Calculated properties

crystal  system  functional  ⟨d(Li–N)⟩ over 4 N neighbors of the defect Li [Å]
GaN  indium dopant on a gallium site paired with a lithium dopant on a gallium site, Cs-symmetric defect, net charge -2  PBEsol at r2SCAN's lattice  2.017